With PBEsol, we obtain for an atomically thin sheet of TlOCl (thallium oxychloride) an ionization potential of 7.47 eV.

With PBEsol, we obtain for a (110) slab of Ru3NbGe2 [P4/mmm, no. 123] (4.2-Å-thick slab) a work function of 4.67 eV.

With r²SCAN+D3(BJ), we obtain for CrV2S6 [P-1, no. 2] a density of states within about 0.4 eV of the Fermi level of 0.339 states/eV per atom, a spin polarisation near the Fermi level of 72.01 % and a largest spin moment on one atom of 2.585 μB.

With PBEsol, we obtain for a (100) slab of GaCuSrN [P4/nmm, no. 129] (11.2-Å-thick slab) a surface energy of 1.01 J/m2.

With HSE06, we obtain for a (100) slab of Al3Sc5 [I4/mmm, no. 139] (8.7-Å-thick slab) a work function of 3.41 eV.

Calculations on a (001) slab of Sn6Cu3Co [P2_1/c, no. 14] (9.1-Å-thick slab) with r²SCAN yield a mean distance to the nearest neighbour of 2.561 Å, a distance between the film's outermost nuclei of 8.417 Å and a shortest distance between two atoms of 2.397 Å.

Calculations on zinc at the silver position (site 1 of 3) in Ag6SrAs2 [P4/mmm, no. 123] (substituted fraction x = 1/24) with r²SCAN yield a density of states within about 0.4 eV of the Fermi level of 0.301 states/eV per atom.

With HSE06, we obtain for Li2AgAsSe4 [I-42m] a hole mass (harmonic mean over directions) of 1.142 m_e.

Calculations on Lu substituting for Ba in BaCuP2O7 [P-1] (1 in 4) with r²SCAN yield a mean distance from the doped site to its 10 nearest neighbours of 2.691 Å and a change in volume per atom of 0.259 %.

Calculations on Ag3Mg4 [I4/mmm, no. 139] with MACE-MPA-0 (machine-learned potential) yield a formation energy of -0.21 eV/atom.

Calculations on Hf2Co3Si4 [P21/c] with PBEsol yield an elastic Debye temperature of 497.1 K.

With r²SCAN, we obtain for lanthanum at the strontium position in Zn4Y3Sr [P4/mmm, no. 123] (substituted fraction x = 1/4) a substitution energy of -0.41 eV.